Task: estimate the r2SCAN result for AgAsBr2Hg2 (Pna2_1, No. 33).
Answer: magnetization M 0.00 μB/atom

Q: What does r2SCAN, of the electrons alone give for Cl4NbO3Ta (P1, No. 1)?
A: The refractive index anisotropy (Δn) is 0.203 and the optical index n is 1.976.

Task: estimate the r2SCAN+rVV10 result for Au2TlP2 (Cmcm).
Answer: magnetization M 0.00 μB/atom

Q: What does r2SCAN give for LiMg3Pd4Sb4 (lithium magnesium palladium antimonide) (P-43m, No. 215)?
A: The spectral width of the transparent region above the lowest plasmon frequency is 0.01 eV, the hyperbolic bandwidth is 0.00 eV, the chroma in the L*a*b* color space is 60, the CIELAB L* is 75, the a* (redness/greenness) is 27 and the b* is 53.

Task: estimate the rev-vdW-DF2 result for Tl2CdBr8 (thallium cadmium bromide) (P-3, No. 147).
Answer: magnetization M 0.00 μB/atom

Q: What does anisotropic Eliashberg theory in PBEsol give for Na2PtH3 (sodium platinum hydride) (Immm, No. 71)?
A: The superconducting transition temperature from anisotropic Eliashberg theory is 0.2 K.

Task: estimate the r2SCAN result for RhTe2 (rhodium telluride) (Pnnm, No. 58).
Answer: calculated density 8.22 g cm⁻³, E_hull (compound itself excluded from the hull) 50 meV atom⁻¹, energy of cohesion 3.75 eV/atom and DOS(EF) 0.75 per eV per atom
Experiment gives RhTe2 (pyrite, Pa-3) a density of 8.84 g/cm³ (polycrystal).

Q: What does r2SCAN+rVV10 give for BIO6Pb2 (P3, No. 143)?
A: The calculated density is 6.04 g cm⁻³, the E_hull (compound itself excluded from the hull) is 129 meV atom⁻¹ and the energy of cohesion is 4.36 eV/atom.